Simulation summary

[DFT-PBEsol] Au₄Zn [#139] (remark: without LO-TO splitting): ω_max(Γ) = 180 1/cm
[GW (G₀W₀@r2SCAN)] Br₅IInNa₂Sb [#1]: calculated band gap Eg = 3.03 eV
[DFT-PBEsol] Ca₄Cd₄Ge₃Si [#107]: Voigt–Reuss–Hill shear modulus = 33.69 GPa, Young's modulus (Voigt–Reuss–Hill average) = 83.81 GPa, highest Γ-point phonon frequency of the simulation cell = 232.1 1/cm, enthalpy of mixing ΔH_mix from the P4/nmm end members CaCdGe and CaCdSi = 0.149 meV/atom, Poisson's ratio (Voigt–Reuss–Hill average) = 0.244, longitudinal wave velocity of the polycrystalline aggregate = 4.383 km/s
[PET-MAD-S 1.6 (machine-learned potential)] WZnAl2 [I-4m2], at 15 GPa (remark: without LO-TO splitting): ω_max(Γ) = 404 1/cm
[DFT-HSE06] MgOY₃ [#221]: average volume per atom = 22.5 Å³/atom
[DFT-PBEsol] NaNS3 [R-3c]: electronic density of states near the Fermi level (within about 0.2 eV) = 0.106 states/eV per atom
[BEEF-vdW] Hf₂OSi [#194]: electronic density of states near the Fermi level (within about 0.2 eV) = 0.303 states/eV per atom
[DFT-PBEsol] MgZnSSe [Pmm2], at 2 GPa: average volume per atom = 21.8 Å³/atom
[DFT-HSE06] Cd₂CsKPo₂S [#8]: average volume per atom = 38.0 Å³/atom
[r2SCAN+rVV10] GST-124 [#160]: E_f = -0.09 eV/atom; vs experiment: GeSb2Te4 (layered tetradymite-like, R-3m): formation enthalpy -79.14 kJ/mol, or -0.1172 eV/atom (298 K, silver-saturated, extrapolated from 455-505 K, EMF of galvanic cells)
[DFT-r2SCAN] Ba₂CaNa₃P₂Sb [#38]: calculated band gap Eg = 1.34 eV
[DFT-r2SCAN] BKMgO₃ [#15]: me* = 0.49 m0
[LAK] Al₂InZr [#123]: E_f = -0.32 eV/atom
[DFT-PBEsol] TiZn₂ [#189], keeping the ScZn₂ lattice (remark: doubtful: the average over energy may be far from the value at the Fermi level itself, and can even change the other way): electronic density of states near the Fermi level (within about 0.2 eV) = 0.786 states/eV per atom
[DFT (LDA)] F₈InPd₂ [#12], under uniaxial strain of +1% in the [010] direction: electronic density of states near the Fermi level (within about 0.4 eV) = 0.260 states/eV per atom, elastic strain energy = 0.464 meV/atom, axial stress under uniaxial loading (tensile positive) = 1.108 GPa
[DFT-r2SCAN] cubic aluminium nitride [#216], under uniaxial strain of +4.5% in the [001] direction: elastic strain energy = 13.76 meV/atom, axial stress under uniaxial loading (tensile positive) = 10.28 GPa
[WC] Cu₂RuSc₃ [#123]: E_f = -0.42 eV/atom
[DFT-PBEsol] LiScAgAl [I-4m2]: average volume per atom = 16.5 Å³/atom
[DFT-PBEsol] GaMgTiZn [#47]: ρ(300 K) = 13.8 uOhm cm
[DFT-HSE06] BaS₃Sn₂ [#139]: calculated band gap Eg = 0.79 eV
[DFT-r2SCAN] C₂Ge₃Si₅ [#160], under 4 GPa pressure: electronic density of states near the Fermi level (within about 0.2 eV) = 0.119 states/eV per atom
[r2SCAN+rVV10] Cl₂O₂Sn₂Zn [#12]: average volume per atom = 19.3 Å³/atom
[DFT-r2SCAN] GaIn₂Sb₃ [#156]: calculated density = 5.555 g cm⁻³, average nearest-neighbor distance = 2.746 Å, unit-cell parameter a = 4.538 Å, c-axis lattice parameter = 11.14 Å, mean Sb-site bond distance (CN = 4) = 2.782 Å
[HISS] Ge₂La₂NbTi [#115] (remark: without LO-TO splitting): ω_max(Γ) = 274 1/cm